First-principles data

At the r²SCAN level, SiGe (P-3m1) shows an arithmetic mean of the Voigt and Reuss shear moduli of 62.55 GPa, a VRH-averaged elastic modulus E of 150.7 GPa, an elastic stiffness constant C11 of 176.8 GPa, an elastic stiffness constant C12 of 46.84 GPa and an elastic stiffness constant C13 of 30.68 GPa.